First-principles data

bare TiN(100) vs. a-SiO2, σ(OH) = 4.1 nm⁻², initial uptake of bis(tert-butylimido)bis(dimethylamido)molybdenum after the inhibitor aniline (100 Pa; a full layer wherever it stays), at 10 Pa precursor by transition-state theory on r2SCAN+rVV10 (no better than guessing on published processes) (remark: this method missed its lab check on sticking probabilities; first steps on ideal surfaces, not a film's selectivity; one patch of a glass that a learned potential made; the slab has a lower form; this approach missed its lab check on selectivity; uptake on SiO2 may be too high; uptake on TiN(100) may be too low) -> log10 of the uptake rate on TiN(100) over that on SiO2 (150 °C) -68.8, log10 of the uptake rate on TiN(100) over that on SiO2 (250 °C) -57.8, log10 of the uptake rate on TiN(100) over that on SiO2 (350 °C) -50.3